DFT results

## AlMe3 adsorbed on bare Si(100), with buckled dimers (p(2×2)), coverage 0.85 per nm², reacted: split into AlC2H6 (on Si) and CH3 (on Si), 1 Al-C bond opened
rev-vdW-DF2//r2SCAN+rVV10 results
remark: the same calculation in r2SCAN+rVV10 missed its lab check
reactive adsorption energy (against half a free Al2Me6 molecule): -2.14 eV

## AlCl3 adsorbed on the clean Ta(110) surface, coverage 0.81 per nm², reacted: split into Al (on Ta) and 3 × Cl (on Ta), 3 Al-Cl bonds opened
rev-vdW-DF2 results
remark: the same calculation in r2SCAN+rVV10 missed its lab check
reactive adsorption energy (against half a free Al2Cl6 molecule): -3.77 eV